Formula & System & Theory & Remark & Result \\
\hline
Q³ α-cristobalite SiO2(101) surface (4.9 SiOH nm⁻²) & band of the Si-O stretch of OH bonded to Si (mixed with the bend of OH bonded to Si; motion of the slab's own bonds; the lower in wavenumber of 2 such; one mode per cell) at the reacting site before the step O-MoCl4* + SiH4 → O-MoHCl3* + SiH3Cl (earlier: MoCl5 binds at O-H and loses Cl as HCl), slab model with a cell area of 1.6 nm² & r²SCAN+rVV10 & - & mean length of the stretching bonds 1.624 Å; Cartesian force constant between the bond's two atoms (along the bond) 27.0 eV/Å²; share of the named motion in the band 44 % \\
hydroxylated α-Al2O3(0001) (15.3 bridging OH/nm²) & band of the antisymmetric C-H stretch of CH3 bonded to Si (6 modes per cell) at the reacting site before the step O-SiMe3* + TiCl4 → O-TiCl3* + SiMe3Cl (earlier: SiMe3(NMe2) binds at O-H and loses NMe2 as HNMe2), slab model with a cell area of 1.4 nm² & GGA-PBEsol & - & mean length of the stretching bonds 1.105 Å \\
hydroxylated monoclinic HfO2(001), with 7.6 bridging OH per nm² & band of the antisymmetric Hf-O stretch of O bonded to three Hf (mixed with the skeletal bend at Hf bonded to six O; skeletal bend at Hf bonded to seven O; the higher in wavenumber of 2 such; one mode per cell) at the reacting site before the step O-H* + O-HfCl3* → (O)2HfCl2* + HCl (earlier: HfCl4 binds at O-H and loses Cl as HCl; one surface proton had also moved), 1.1 nm² cell & GGA-PBEsol & - & mean length of the stretching bonds 2.097 Å \\
amorphous InGaZnO4 with 6.9 OH per nm² & band of the O-H stretch of hydrogen-bonded OH bonded to two Zn (the lower in wavenumber of 2 such; one mode per cell) at the reacting site after the step O-MoO2Cl* + H2O → O-MoO2(OH)* + HCl (earlier: MoO2Cl2 binds at O-H and loses Cl as HCl), 1.2 nm² cell & GGA-PBEsol & one small patch, and a learned potential made the glass; the product may have lower forms & mean length of the stretching bonds 0.998 Å \\
otherwise H-covered Si(001)-2×1 & band of the Si-H stretch of SiH bonded to three Si (one mode per cell) at the reacting site after the step BH3(g) → BH2* + H* (at neighbouring atoms of two dimers in one row (bare Si and bare Si)), 2.4 nm² cell & GGA-PBEsol & the product may have lower forms & mean length of the stretching bonds 1.501 Å \\
W(110) (clean) & band of the W-O stretch of O bonded to Mo and W (mixed with the Mo-O stretch of O bonded to Mo and W; one mode per cell) at the reacting site before the step MoO2Cl* → MoO2* + Cl* (earlier: MoO2Cl2 dissociates at its bond to Cl), slab model with a cell area of 1.1 nm² & rev-vdW-DF2 & other bonds also changed, which the equation doesn't show & mean length of the stretching bonds 1.961 Å \\
β-Si3N4(0001) (NH2: 6.0 nm⁻², NH: 6.0 nm⁻²) & band of the Mo-N stretch of N bonded to C and Mo (mixed with the C-N stretch of N bonded to C and Mo; bend of NH bonded to Mo and Si; one mode per cell) at the reacting site after the step N-H* + Mo(NtBu)2(NMe2)2 → N-Mo(NtBu)2(NMe2)* + HNMe2, slab model with a cell area of 1.5 nm² & r²SCAN+rVV10 & the product may have lower forms & mean length of the stretching bonds 1.772 Å; Cartesian force constant between the bond's two atoms (along the bond) 34.5 eV/Å²; share of the named motion in the band 32 % \\
bare Ru(0001) & band of the Pt-C stretch of CH3 bonded to Pt (mixed with the skeletal bend at C bonded to three C and Pt; skeletal bend at CH bonded to two C, Pt and Ru; one mode per cell) at the reacting site after the step Pt(MeCp)Me3 → C9H15Pt* + H* (Pt(MeCp)Me3 dissociates at a C-H bond of the ring's methyl), 1.0 nm² cell & r²SCAN+rVV10 & the product may have lower forms & mean length of the stretching bonds 2.039 Å; Cartesian force constant between the bond's two atoms (along the bond) 11.1 eV/Å²; share of the named motion in the band 37 % \\
Rh(111) (clean) & band of the Mo-O stretch of O bonded to Mo (one mode per cell) at the reacting site after the step MoO2Cl* → MoO2* + Cl* (earlier: MoO2Cl2 dissociates at its bond to Cl), slab model with a cell area of 1.0 nm² & r²SCAN+rVV10 & the product may have lower forms & mean length of the stretching bonds 1.696 Å; Cartesian force constant between the bond's two atoms (along the bond) 45.1 eV/Å² \\
hydroxylated hexagonal La2O3(0001) surface with 10.0 OH/nm² & band of the Hf-O stretch of O bonded to Hf and three La (mixed with the La-O stretch of O bonded to Hf and three La; one mode per cell) at the reacting site after the step O-H* + HfCl4 → O-HfCl3* + HCl, slab model with a cell area of 1.2 nm² & rev-vdW-DF2 & one of several forms of this termination; the product may have lower forms & mean length of the stretching bonds 1.964 Å \\
bare Mo(110) & band of the symmetric Mo-C stretch of C bonded to three Mo and O (one mode per cell) at the reacting site after the step CoCp(CO)2 → Co(C5H5)(CO)* + CO*, 1.1 nm² cell & GGA-PBEsol & the product may have lower forms & mean length of the stretching bonds 2.076 Å \\
clean Ge(100)-p(2×2) with buckled dimers & band of the Ge-N stretch of N bonded to two C and Ge (the higher in wavenumber of 2 such; one mode per cell) at the reacting site after the step Hf(NEtMe)4 → Hf(NEtMe)3* + NEtMe*, slab model with a cell area of 1.3 nm² & r²SCAN+rVV10 & the product may have lower forms & mean length of the stretching bonds 1.875 Å; Cartesian force constant between the bond's two atoms (along the bond) 13.9 eV/Å²; share of the named motion in the band 38 % \\